At the HSE06+D3 level, a two-dimensional structure of ZnSn4MgO6 in #8 (thickness 1 layer) (remark: doubtful) shows an electron affinity of 2.35 eV.

At the HSE06 level, the (11-20) surface of GaAl2N2P in P3m1 (8.3 Å film) shows an electron affinity of 3.76 eV.